Al₂WMo₃ (P2/m, no. 10) was studied in DFT-PBE (remark: doubtful: it includes the strain energy of another functional's geometry), where its WMo–AlMo mixing energy (P2/m endmembers as reference) equals 15.31 meV atom⁻¹.

Within DFT-PBE, AlW₂Mo₃ (Pm, no. 6) (remark: doubtful: it includes the strain energy of another functional's geometry) is found to have a WMo–AlMo mixing energy (P2/m endmembers as reference) of -6.390 meV atom⁻¹.